First-principles data

Task: estimate the GFN1-xTB (tight binding) result for W4S7Te [Cm].
Answer: electron effective mass m* 0.84 m_e

Q: What does GGA-PBEsol give for BaCaHfZrO6 [F-43m]?
A: The electron effective mass m* is 0.49 m_e.